Computed values

A (100)-oriented surface of strontium nickel germanide (SrNi2Ge2) [No. 139] (4.2 Å thick film) was studied in PBE, where its average nearest-neighbor distance equals 2.456 Å, its geometric slab thickness excluding atomic radii equals 2.471 Å and its minimum nearest-neighbour distance equals 2.345 Å.
Within PBEsol, the (11-20) surface of Ge5SiC2 [P3m1] (3.6 Å film) is found to have an average nearest-neighbor distance of 2.047 Å, a geometric slab thickness excluding atomic radii of 2.948 Å and a minimum nearest-neighbour distance of 1.846 Å.